DFT results

Task: estimate the DFT-r2SCAN result for tetragonal WSnCu6S8 in P-4m2, no. 115.
Answer: bulk modulus 82 GPa

Q: What does DFT-r2SCAN give for hexagonal InPtTm in P-62m, no. 189?
A: The bulk modulus is 117 GPa.

Q: What does DFT-r2SCAN give for hexagonal BiSr3N in P63/mmc, no. 194?
A: The bulk modulus is 33 GPa.

Q: What does r2SCAN+rVV10 give for K4SrI6 in R-3c?
A: The bulk modulus is 13 GPa.

Q: What does DFT-r2SCAN give for orthorhombic ordered Hf3Sn0.125Si1.875 in Imm2, no. 44?
A: The bulk modulus is 148 GPa.

Task: estimate the DFT-r2SCAN result for orthorhombic Ru2PrB in Pnma, no. 62.
Answer: bulk modulus 154 GPa

Task: estimate the r2SCAN+rVV10 result for tetragonal K2Rb2OCl2 in I4/mmm, no. 139.
Answer: bulk modulus 20 GPa

Task: estimate the DFT-r2SCAN result for tetragonal Ga3ZnIr4 in P4/mmm, no. 123.
Answer: bulk modulus 247 GPa

Task: estimate the r2SCAN+rVV10 result for tetragonal ordered Hg0.2Cd0.8Te in I-4, no. 82.
Answer: bulk modulus 43 GPa

Task: estimate the DFT-r2SCAN result for Dy3Pt7Ge4 in C2/m.
Answer: bulk modulus 155 GPa

Q: What does DFT-r2SCAN give for BaZnSnS4 in Fdd2?
A: The bulk modulus is 36 GPa.

Task: estimate the DFT-PBEsol result for B27 titanium monosilicide.
Answer: bulk modulus 156 GPa

Q: What does r2SCAN+U give for ZnNiSi2O6 in C2/c?
A: The bulk modulus is 109 GPa.

Task: estimate the DFT-r2SCAN result for monoclinic ScLi5O4 in P2/m, no. 10.
Answer: bulk modulus 109 GPa

Q: What does DFT-r2SCAN give for orthorhombic AuPtAsS2 in Cmc21, no. 36?
A: The bulk modulus is 87 GPa.

Q: What does DFT-r2SCAN give for rhombohedral W9C4 in R32, no. 155?
A: The bulk modulus is 352 GPa.